Simulation summary

When a thin film exposing the (100) face of Tl<sub>2</sub>HSBr (roughly 12 angstroms thick, using the ordered phase's crystallographic axes, outermost thallium atoms replaced by cesium) is calculated with mTASK, the ionisation energy is 4.19 eV. When the (110) surface of AuO (space group No. 88) (7.2 Å slab) is calculated with HSE06, the ionisation energy is 6.45 eV. We ran LDA on the (100) surface of Mg<sub>2</sub>BaAs<sub>2</sub> (space group No. 139) (8.6 Å slab) and found that its ionisation energy is 4.12 eV. We ran HSE06 on the (010) surface of CdMgSSe (space group No. 26) (14.4 Å slab) and found that its ionisation energy is 6.70 eV. When the (101) surface of ZnCu<sub>2</sub>Br<sub>4</sub> (space group No. 121) (10.0 Å slab) is calculated with HSE06, the ionisation energy is 6.61 eV. We ran SG4 on the (010) surface of Pb<sub>3</sub>SeTe<sub>2</sub> (space group No. 59) (12.7 Å slab) and found that its ionisation energy is 4.45 eV. We ran PBEsol on the (100) surface of CuFrO<sub>2</sub> (space group No. 63) (11.0 Å slab) and found that its ionisation energy is 3.52 eV. We ran r2SCAN on an ultrathin sheet of PtMnSe<sub>4</sub> (space group No. 12) (layer count 1) (remark: not the ground state) and found that its ionisation energy is 5.53 eV. We ran WC on the (11-20) surface of BeHgMgS<sub>3</sub> (space group No. 156) (7.7 Å slab) and found that its ionisation energy is 5.86 eV. We ran HSE06 on a thin film exposing the (100) face of CdCsAs (roughly 9 angstroms thick, using the ordered phase's crystallographic axes, outermost arsenic atoms replaced by antimony) and found that its ionisation energy is 3.16 eV. When the (100) surface of In<sub>2</sub>TeS<sub>4</sub> (space group No. 87) (14.5 Å slab) is calculated with HISS+SOC, the ionisation energy is 7.09 eV. We ran r2SCAN on an ultrathin sheet of ZnPbTe<sub>2</sub> (space group No. 156) (2L) (remark: doubtful) and found that its ionisation energy is 5.43 eV. We ran HSE06 on the (010) surface of HgCd<sub>4</sub>SeTe<sub>4</sub> (space group No. 8) (4.5 Å slab) and found that its ionisation energy is 5.85 eV. When the (110) surface of TiLiSi<sub>2</sub>O<sub>6</sub> clinopyroxene (space group No. 15) (12.6 Å slab) is calculated with HSE06, the ionisation energy is 5.14 eV. When the (110) surface of AgLa<sub>3</sub>O<sub>6</sub> (space group No. 10) (6.4 Å slab) is calculated with HSE06, the ionisation energy is 6.28 eV. When the (11-20) surface of LaYBi2 (space group R-3m) (4.5 Å film) is calculated with r²SCAN+SOC, the ionisation energy is 4.02 eV. We ran r2SCAN on the (001) surface of NbTl<sub>2</sub>CsTe<sub>4</sub> (space group No. 121) (4.5 Å slab) and found that its ionisation energy is 5.58 eV. We ran AM05 on the (11-20) surface of CaAuSb (space group P63mc) (4.6 Å film) and found that its ionisation energy is 3.62 eV. We ran vdW-DF on a sheet of ZrSSe (space group P2/m) (1 layer) and found that its ionisation energy is 5.92 eV. We ran PBEsol on the (100) surface of Sc2InGa2N5 (space group C2/m) (10.4 Å film) and found that its ionisation energy is 4.88 eV. When an ultrathin sheet of Hf<sub>5</sub>S<sub>5</sub>Se<sub>3</sub>Te<sub>2</sub> (space group No. 8) (2L) is calculated with r2SCAN, the ionisation energy is 5.22 eV. When the (010) surface of Al<sub>4</sub>GaP<sub>2</sub>Sb<sub>3</sub> (space group No. 8) (6.2 Å slab) is calculated with HSE03, the ionisation energy is 5.44 eV. We ran rSCAN on the (110) surface of pyrite-type SiN<sub>2</sub> (9.4 Å slab) and found that its ionisation energy is 5.85 eV. We ran N12-SX on the (11-20) surface of CuBaSb (space group No. 194) (6.8 Å slab) and found that its ionisation energy is 3.54 eV. When the (001) surface of IrPTe (space group No. 198) (15.1 Å slab) is calculated with r2SCAN, the ionisation energy is 5.08 eV. We ran mBEEF on the (100) surface of SnAg<sub>2</sub>BaS<sub>2</sub>Se<sub>2</sub> (space group No. 5) (4.1 Å slab) and found that its ionisation energy is 5.95 eV. When an ultrathin sheet of SiBiTe<sub>3</sub> (space group No. 148) (2L) is calculated with MS1, the ionisation energy is 5.19 eV. We ran PBEsol on the (110) surface of Cs2Te3 (space group Cmc21) (13.7 Å film) and found that its ionisation energy is 4.04 eV. We ran r2SCAN on an ultrathin sheet of SbSeCl (space group No. 156) (2L) (remark: doubtful) and found that its ionisation energy is 5.18 eV. We ran vdW-DF2 on the (001) surface of BiPtCuS<sub>3</sub> (space group No. 19) (6.2 Å slab) and found that its ionisation energy is 5.39 eV. When the (11-20) surface of AcCsS<sub>2</sub> (space group No. 166) (8.9 Å slab) is calculated with HSE06, the ionisation energy is 4.65 eV. When the (010) surface of Hg<sub>2</sub>CdSe<sub>3</sub> (space group No. 9) (13.0 Å slab) is calculated with LDA, the ionisation energy is 5.45 eV.